Calculated properties

hydrogen-terminated germanium (111) with one Ge-H bond per top-layer atom, etch step (*Ge)GeHCl2 + HF(g) + H2O(g) → *GeH + GeHCl2F(g) + H2O(g) (HF breaking the last Ge-Ge back bond, with H2O as the proton's relay), computational cell spanning 1.25 nm² in the surface plane / RPBE//r2SCAN+rVV10 (remark: not checked against measurements) / co-adsorption energy of both molecules before reaction (negative if bound): -0.38 eV / reaction energy (from the separated reactants to the separated products): -0.19 eV / reaction energy (from the separated reactants to the adsorbed products, before desorption): 0.03 eV / desorption energy of both gaseous products: -0.22 eV
fluorinated bixbyite In$_{2}$O$_{3}$(111) at 10.1 F/nm², etch step *InF3 + *O + HF(g) + H2O(g) → *InF3-F + *O-H + H2O(g) (HF splitting its H-F bond over InF3 and O, with H2O as the proton's relay), at a site with one In that starts bonded to O at 2.09, O at 2.17, O at 2.29, F at 2.11, F at 2.16 and F at 2.24 Å, 1.78 nm² cell / r2SCAN+rVV10 (remark: not checked against measurements; the surface has many forms, and lower ones may exist) / co-adsorption energy of both molecules before reaction (negative if bound): -1.97 eV
β-Si$_{3}$N$_{4}$(0001) with respective NH$_{2}$ and NH surface densities of 6.0 and 6.0 nm⁻², reaction N-W(NtBu)2(NMe2)* + NH3 + NH3 → N-W(NtBu)2(NH2)* + HNMe2 + NH3 (co-reactant's ligand exchange; following N-H* + W(NtBu)2(NMe2)2 → N-W(NtBu)2(NMe2)* + HNMe2; the grafted W is bonded to one NH of the surface), calculated in a cell of 1.50 square nanometers / r2SCAN+rVV10 (remark: not checked against measurements) / co-adsorption energy of both molecules before reaction (negative if bound): -0.75 eV / reaction energy (from the separated reactants to the separated products): 0.37 eV / reaction energy (from the separated reactants to the separated products, at the best site found): 0.25 eV / reaction energy (from the separated reactants to the adsorbed products, before desorption): 0.24 eV / desorption energy of both gaseous products: 0.13 eV
α-cristobalite SiO$_{2}$(101) surface with 4.9 Si-CH$_{3}$ groups per nm², etch step (*O)3Si(CH3) + HF(g) + H2O(g) → (*O)3SiF + CH4(g) + H2O(g) (HF replacing CH3, with H2O as the proton's relay), computational cell spanning 1.63 nm² in the surface plane / r2SCAN+rVV10 (remark: not checked against measurements) / co-adsorption energy of both molecules before reaction (negative if bound): -0.92 eV / reaction energy (from the separated reactants to the separated products): -1.66 eV / reaction energy (from the separated reactants to the adsorbed products, before desorption): -2.12 eV / desorption energy of both gaseous products: 0.46 eV
TiO$_{2}$(110) (rutile, fluorinated, terminal F: 5.2 nm⁻², bridging F: 5.2 nm⁻²), etch step *TiF2 + *O + HF(g) + H2O(g) → *TiF2-F + *O-H + H2O(g) (HF splitting its H-F bond over TiF2 and O, with H2O as the proton's relay), initial-state bond distances from one Ti at the site: 1.86, 1.90, 1.90 and 2.02 Å to O, 1.97 and 1.97 Å to F, surface cell of 1.15 nm² / RPBE//r2SCAN+rVV10 (remark: not checked against measurements; sensitive to the slab's thickness; the surface is metastable, as it has a lower form) / co-adsorption energy of both molecules before reaction (negative if bound): -0.20 eV / reaction energy (from the separated reactants to the separated products): 1.07 eV
hydroxylated bixbyite Y2O3(111), with 3.1 bridging OH per nm², etch step *Y + *OH + HF(g) + H2O(g) → *Y-F + H2O(g) + H2O(g) (HF turning OH into H2O, with H2O as the proton's relay), simulation cell with a 1.94 nm² cross-section parallel to the surface / r2SCAN+rVV10 (remark: not checked against measurements) / co-adsorption energy of both molecules before reaction (negative if bound): -1.56 eV / reaction energy (from the separated reactants to the separated products): -0.64 eV / reaction energy (from the separated reactants to the adsorbed products, before desorption): -2.50 eV / desorption energy of both gaseous products: 1.86 eV
amorphous Si2N2O with 1.7 NH2, 3.4 OH and 3.4 NH per nm², etch step (*N)(*O)2SiF + HF(g) + H2O(g) → (*N)(*O)SiF2 + *OH + H2O(g) (HF breaking the Si-O back bond, with H2O as the proton's relay), at the Si that starts bonded to F at 1.59, O at 1.62, O at 1.62 and N at 1.70 Å, whose 1.62 Å bond breaks, 1.18 nm² cell / RPBE//r2SCAN+rVV10 (remark: not checked against measurements; one patch of a glass that a learned potential made; one site of one small amorphous model; the surface is metastable, as it has a lower form) / co-adsorption energy of both molecules before reaction (negative if bound): -0.78 eV / reaction energy (from the separated reactants to the separated products, at the best site found): -0.04 eV
(2×1) Si$_{0.5}$Ge$_{0.5}$(100) with one hydrogen atom chemisorbed on each atom of the surface dimers, etch step (*Ge)2(*GeH)SiF + HF(g) + H2O(g) → (*Ge)(*GeH)SiF2 + *GeH + H2O(g) (HF breaking the Si-Ge back bond, with H2O as the proton's relay), cleavage of the 2.39 Å bond of the Si initially coordinated by F at 1.61 Å and Ge at 2.38, 2.39 and 2.45 Å, cell area 1.22 nm² / r2SCAN+rVV10 (remark: not checked against measurements; one random arrangement of the alloy) / co-adsorption energy of both molecules before reaction (negative if bound): -0.95 eV / reaction energy (from the separated reactants to the separated products): -0.84 eV / reaction energy (from the separated reactants to the adsorbed products, before desorption): -1.20 eV / desorption energy of the gaseous product: 0.36 eV